At the r2SCAN, with independent particles level, Pb5Rh3Nd2 (Cmc2_1, No. 36) shows an imaginary part of the film's refractive index at 365 nm of 2.63 and a film RI at 365 nm of 2.64. According to r2SCAN+rVV10 with the gap of HSE06, with independent particles, SrPb2B2O6 (P-3, No. 147) has an imaginary part of the film's refractive index at 365 nm of 0.00 and a film RI at 365 nm of 2.00.